Calculated properties

formula & symmetry & system & method & result \\
\hline
3C-SiC & F-43m & -1% biaxial strain in the (111) plane & GFN1-xTB (tight binding) & ΔE vs. the undeformed cell 3.520 meV per atom; mean in-plane stress (negative in compression) -5.091 GPa \\
hexagonal BaSnGe3O9 & P-6c2 & +2.4% biaxial strain in the (10-10) plane & MACE-MPA-0 (machine-learned potential) & ΔE vs. the undeformed cell 9.064 meV per atom; mean in-plane stress (negative in compression) 3.763 GPa \\
tetragonal chromium vanadate & I41md & +1.5% shear strain between [100] and [001] & SevenNet-0 (machine-learned potential) & ΔE vs. the undeformed cell 0.154 meV per atom; shearing stress 1.394 GPa \\
trigonal ZrTiS2Se2 & P3m1 & -4.5% biaxial strain in the (0001) plane, other dimensions held & optB88-vdW & ΔE vs. the undeformed cell 44.80 meV per atom; mean in-plane stress (negative in compression) -7.649 GPa \\
tetragonal Zr2Ni & I4/mcm & +2.4% biaxial strain in the (001) plane, other dimensions held & EAM (force field) & ΔE vs. the undeformed cell 15.95 meV per atom; mean in-plane stress (negative in compression) 5.616 GPa \\
WN2 & P-6m2 & -1% uniaxial strain along [1-100] & r2SCAN meta-GGA & ΔE vs. the undeformed cell 1.627 meV per atom; applied uniaxial stress (σ > 0 for tension) -5.495 GPa \\
molybdenum ditelluride & - & two-dimensional crystal, +1% uniaxial strain in its plane, at right angles to a shortest lattice vector & DFT (PBE) & ΔE vs. the undeformed cell 1.044 meV per atom; in-plane uniaxial stress (+ tensile, − compressive) 0.694 N/m \\
cubic indium phosphide & F-43m & +2% biaxial strain in the (001) plane, other dimensions held & PET-OMat-S+D3(BJ) (machine-learned potential) & ΔE vs. the undeformed cell 8.566 meV per atom; mean in-plane stress (negative in compression) 2.567 GPa \\